Computed values

formula, space group, method, lattice constant a [Å], lattice constant b [Å], lattice constant c [Å], density [g/cm³], mean distance to the nearest neighbour [Å]
Cd3PAs, #67, r²SCAN, 8.744, 9.028, 6.303, 5.916, 2.697